{"formula": "NaScBa2O4", "sg": "P4/mmm, no. 123", "xc": "LDA", "elastic constant C33 [GPa]": 139.4, "elastic constant C44 [GPa]": 4.33, "Poisson's ratio (Hill average)": 0.360}
{"formula": "NiMoSi2", "sg": "P4/nmm, no. 129", "xc": "r2SCAN", "elastic constant C33 [GPa]": 319.8, "elastic constant C44 [GPa]": 137.7, "Poisson's ratio (Hill average)": 0.257, "longitudinal speed of sound in a polycrystal [km/s]": 7.358, "transverse speed of sound in a polycrystal [km/s]": 4.205, "elastic Debye temperature [K]": 592.6}
{"formula": "Au2YGe2", "sg": "I4/mmm, no. 139", "xc": "PBEsol", "elastic constant C33 [GPa]": 162.2, "elastic constant C44 [GPa]": 36.75, "Poisson's ratio (Hill average)": 0.383, "longitudinal speed of sound in a polycrystal [km/s]": 3.678, "transverse speed of sound in a polycrystal [km/s]": 1.601, "elastic Debye temperature [K]": 200.5}
{"formula": "ordered InP0.875As0.125", "sg": "R3m, no. 160", "xc": "PBEsol", "elastic constant C33 [GPa]": 121.7, "elastic constant C44 [GPa]": 27.55, "Poisson's ratio (Hill average)": 0.292, "Vickers hardness (empirical estimate) [GPa]": 4.757, "longitudinal speed of sound in a polycrystal [km/s]": 4.686, "transverse speed of sound in a polycrystal [km/s]": 2.540}
{"formula": "ordered Hg0.125Zn0.875S0.875Se0.125", "sg": "P3m1, no. 156", "xc": "PBEsol", "elastic constant C33 [GPa]": 140.3, "elastic constant C44 [GPa]": 24.83, "Poisson's ratio (Hill average)": 0.320, "longitudinal speed of sound in a polycrystal [km/s]": 4.792, "transverse speed of sound in a polycrystal [km/s]": 2.465, "elastic Debye temperature [K]": 301.6}
{"formula": "ordered Sc0.8Ga0.2N", "sg": "R-3m, no. 166", "xc": "PBEsol", "elastic constant C33 [GPa]": 434.9, "elastic constant C44 [GPa]": 116.0, "Poisson's ratio (Hill average)": 0.243, "longitudinal speed of sound in a polycrystal [km/s]": 8.944, "transverse speed of sound in a polycrystal [km/s]": 5.214, "elastic Debye temperature [K]": 779.3}
{"formula": "AlCo2Ge2", "sg": "P-3m1, no. 164", "xc": "LDA", "elastic constant C33 [GPa]": 379.5, "elastic constant C44 [GPa]": 64.88, "Poisson's ratio (Hill average)": 0.300, "longitudinal speed of sound in a polycrystal [km/s]": 6.014, "transverse speed of sound in a polycrystal [km/s]": 3.214, "elastic Debye temperature [K]": 454.9}
{"formula": "Ge3C", "sg": "P-4m2", "xc": "optPBE-vdW", "elastic constant C33 [GPa]": 162.0, "elastic constant C44 [GPa]": 76.64, "Poisson's ratio (Hill average)": 0.207, "Vickers hardness (empirical estimate) [GPa]": 9.425, "longitudinal speed of sound in a polycrystal [km/s]": 5.605, "transverse speed of sound in a polycrystal [km/s]": 3.405}
{"formula": "TlRb2CsCl6", "sg": "R3, no. 146", "xc": "HSE06", "elastic constant C33 [GPa]": 14.24, "elastic constant C44 [GPa]": 6.02, "Poisson's ratio (Hill average)": 0.346, "longitudinal speed of sound in a polycrystal [km/s]": 2.508, "transverse speed of sound in a polycrystal [km/s]": 1.218, "elastic Debye temperature [K]": 121.1}
{"formula": "InPdTi4C2", "sg": "P-6m2, no. 187", "xc": "PBEsol", "elastic constant C33 [GPa]": 282.1, "elastic constant C44 [GPa]": 51.45, "Poisson's ratio (Hill average)": 0.294, "longitudinal speed of sound in a polycrystal [km/s]": 6.282, "transverse speed of sound in a polycrystal [km/s]": 3.393, "elastic Debye temperature [K]": 471.1}
{"formula": "Al4CuPtRh2", "sg": "R-3m, no. 166", "xc": "PBEsol", "elastic constant C33 [GPa]": 329.2, "elastic constant C44 [GPa]": 55.58, "Poisson's ratio (Hill average)": 0.338, "longitudinal speed of sound in a polycrystal [km/s]": 5.618, "transverse speed of sound in a polycrystal [km/s]": 2.778, "elastic Debye temperature [K]": 391.2}
{"formula": "WLi3O3F3", "sg": "R3, no. 146", "xc": "Hartree-Fock", "elastic constant C33 [GPa]": 134.1, "elastic constant C44 [GPa]": 18.65, "Poisson's ratio (Hill average)": 0.307, "longitudinal speed of sound in a polycrystal [km/s]": 4.549, "transverse speed of sound in a polycrystal [km/s]": 2.401, "elastic Debye temperature [K]": 365.2}
{"formula": "SnAl2Rh2", "sg": "P-3m1, no. 164", "xc": "HSE06", "elastic constant C33 [GPa]": 263.8, "elastic constant C44 [GPa]": 53.54, "Poisson's ratio (Hill average)": 0.319, "longitudinal speed of sound in a polycrystal [km/s]": 5.728, "transverse speed of sound in a polycrystal [km/s]": 2.955, "elastic Debye temperature [K]": 386.2}
{"formula": "GaCo2Y3", "sg": "P4/mmm, no. 123", "xc": "HSE06", "elastic constant C33 [GPa]": 131.0, "elastic constant C44 [GPa]": 54.02, "largest spin moment on one atom [μB]": 1.693, "Poisson's ratio (Hill average)": 0.193, "longitudinal speed of sound in a polycrystal [km/s]": 4.850, "transverse speed of sound in a polycrystal [km/s]": 2.991}
{"formula": "SnIrCa", "sg": "P4/nmm, no. 129", "xc": "PBEsol", "elastic constant C33 [GPa]": 108.2, "elastic constant C44 [GPa]": 21.30, "Poisson's ratio (Hill average)": 0.283, "longitudinal speed of sound in a polycrystal [km/s]": 3.748, "transverse speed of sound in a polycrystal [km/s]": 2.062, "elastic Debye temperature [K]": 242.3}
{"formula": "TiSnGe2Te2", "sg": "P4mm, no. 99", "xc": "HSE06", "elastic constant C33 [GPa]": 86.85, "elastic constant C44 [GPa]": 10.00, "Poisson's ratio (Hill average)": 0.357, "longitudinal speed of sound in a polycrystal [km/s]": 3.769, "transverse speed of sound in a polycrystal [km/s]": 1.775, "elastic Debye temperature [K]": 211.6}
{"formula": "HfSb2", "sg": "I4/mcm, no. 140", "xc": "PBEsol", "elastic constant C33 [GPa]": 143.5, "elastic constant C44 [GPa]": 53.42, "Drude plasma energy (mean over directions) [eV]": 1.669, "Drude plasma energy (in the basal plane) [eV]": 1.621, "resistivity times mean free path, ρλ (mean over directions) [10⁻¹⁶ Ω m²]": 69.94, "resistivity times mean free path, ρλ (in the basal plane) [10⁻¹⁶ Ω m²]": 73.83}
{"formula": "PtRu2Sc3", "sg": "P4/mmm, no. 123", "xc": "PBEsol", "elastic constant C33 [GPa]": 275.6, "elastic constant C44 [GPa]": 55.63, "Drude plasma energy (along c) [eV]": 4.898, "resistivity times mean free path, ρλ (mean over directions) [10⁻¹⁶ Ω m²]": 13.96, "resistivity times mean free path, ρλ (in the basal plane) [10⁻¹⁶ Ω m²]": 13.54, "resistivity times mean free path, ρλ (along c) [10⁻¹⁶ Ω m²]": 14.89}
{"formula": "LiCsGeF6", "sg": "P312, no. 149", "xc": "PBEsol", "elastic constant C33 [GPa]": 49.50, "elastic constant C44 [GPa]": 12.30, "Poisson's ratio (Hill average)": 0.302, "longitudinal speed of sound in a polycrystal [km/s]": 3.439, "transverse speed of sound in a polycrystal [km/s]": 1.830, "elastic Debye temperature [K]": 237.7}
{"formula": "Cu4Si", "sg": "I4/m, no. 87", "xc": "HSE06", "elastic constant C33 [GPa]": 167.2, "elastic constant C44 [GPa]": 72.02, "Poisson's ratio (Hill average)": 0.350, "longitudinal speed of sound in a polycrystal [km/s]": 5.045, "transverse speed of sound in a polycrystal [km/s]": 2.424, "elastic Debye temperature [K]": 354.6}
{"formula": "SrCdSn", "sg": "P63mc", "xc": "PBEsol", "elastic constant C33 [GPa]": 56.02, "elastic constant C44 [GPa]": 39.30, "Poisson's ratio (Hill average)": 0.208, "longitudinal speed of sound in a polycrystal [km/s]": 3.668, "transverse speed of sound in a polycrystal [km/s]": 2.228, "elastic Debye temperature [K]": 241.3}
{"formula": "Cu2PbSrAs2", "sg": "P-3m1, no. 164", "xc": "PBEsol", "elastic constant C33 [GPa]": 81.77, "elastic constant C44 [GPa]": 32.29, "Poisson's ratio (Hill average)": 0.294, "longitudinal speed of sound in a polycrystal [km/s]": 3.900, "transverse speed of sound in a polycrystal [km/s]": 2.108, "elastic Debye temperature [K]": 253.1}
{"formula": "Bi2AsN", "sg": "P4/mmm", "xc": "PBEsol", "elastic constant C33 [GPa]": 202.8, "elastic constant C44 [GPa]": 27.08, "Poisson's ratio (Hill average)": 0.279, "longitudinal speed of sound in a polycrystal [km/s]": 3.919, "transverse speed of sound in a polycrystal [km/s]": 2.170, "elastic Debye temperature [K]": 258.2}
{"formula": "CaPb2SbBr2Cl", "sg": "P4/mmm, no. 123", "xc": "PBEsol", "elastic constant C33 [GPa]": 76.71, "elastic constant C44 [GPa]": 8.58, "Poisson's ratio (Hill average)": 0.325, "longitudinal speed of sound in a polycrystal [km/s]": 3.116, "transverse speed of sound in a polycrystal [km/s]": 1.586, "elastic Debye temperature [K]": 165.2}
{"formula": "Al5LaY4", "sg": "P4/mmm, no. 123", "xc": "PBEsol", "elastic constant C33 [GPa]": 85.52, "elastic constant C44 [GPa]": 66.21, "Poisson's ratio (Hill average)": 0.255, "longitudinal speed of sound in a polycrystal [km/s]": 5.081, "transverse speed of sound in a polycrystal [km/s]": 2.915, "elastic Debye temperature [K]": 337.2}
{"formula": "AlCo3Zr2", "sg": "R-3m, no. 166", "xc": "HSE06", "elastic constant C33 [GPa]": 329.3, "elastic constant C44 [GPa]": 42.38, "Poisson's ratio (Hill average)": 0.305, "longitudinal speed of sound in a polycrystal [km/s]": 5.862, "transverse speed of sound in a polycrystal [km/s]": 3.106, "elastic Debye temperature [K]": 427.8}
{"formula": "Cu3C", "sg": "P6_322, no. 182", "xc": "SG4", "elastic constant C33 [GPa]": 164.5, "elastic constant C44 [GPa]": 19.25, "Poisson's ratio (Hill average)": 0.436, "longitudinal speed of sound in a polycrystal [km/s]": 4.744, "transverse speed of sound in a polycrystal [km/s]": 1.601, "elastic Debye temperature [K]": 245.8}
{"formula": "Ag2MgGeS4", "sg": "I-4, no. 82", "xc": "r2SCAN", "elastic constant C33 [GPa]": 73.60, "elastic constant C44 [GPa]": 19.84, "Poisson's ratio (Hill average)": 0.378, "longitudinal speed of sound in a polycrystal [km/s]": 4.494, "transverse speed of sound in a polycrystal [km/s]": 1.993, "elastic Debye temperature [K]": 237.9}
{"formula": "Li2CsAsBr6", "sg": "R-3, no. 148", "xc": "PBEsol", "elastic constant C33 [GPa]": 21.57, "elastic constant C44 [GPa]": 4.21, "Poisson's ratio (Hill average)": 0.279, "longitudinal speed of sound in a polycrystal [km/s]": 2.535, "transverse speed of sound in a polycrystal [km/s]": 1.403, "elastic Debye temperature [K]": 145.1}
{"formula": "Ca2NF", "sg": "R-3m, no. 166", "xc": "PBEsol", "elastic constant C33 [GPa]": 113.7, "elastic constant C44 [GPa]": 34.91, "Poisson's ratio (Hill average)": 0.241, "longitudinal speed of sound in a polycrystal [km/s]": 6.559, "transverse speed of sound in a polycrystal [km/s]": 3.831, "elastic Debye temperature [K]": 512.3}
{"formula": "Zr2TiAg", "sg": "P42/mmc", "xc": "PBEsol", "elastic constant C33 [GPa]": 217.0, "elastic constant C44 [GPa]": 36.63, "Poisson's ratio (Hill average)": 0.322, "longitudinal speed of sound in a polycrystal [km/s]": 4.946, "transverse speed of sound in a polycrystal [km/s]": 2.534, "elastic Debye temperature [K]": 315.6}
{"formula": "SrZn3Al", "sg": "I4mm", "xc": "PBEsol", "elastic constant C33 [GPa]": 82.80, "elastic constant C44 [GPa]": 31.36, "Drude plasma energy (mean over directions) [eV]": 5.997, "Drude plasma energy (in the basal plane) [eV]": 5.920, "Drude plasma energy (along c) [eV]": 6.148, "resistivity times mean free path, ρλ (mean over directions) [10⁻¹⁶ Ω m²]": 10.98}